{"compound": "LiTaTeO6", "space_group": "R3, no. 146", "system": "element: Na", "method": "HSE06 hybrid DFT", "average binding energy per Na atom in the voids [eV]": 1.41, "average sodium insertion voltage [V]": 1.41, "volume expansion upon Na insertion [%]": 13.3, "theoretical energy gap Eg of the sodium-filled host [eV]": 0.00}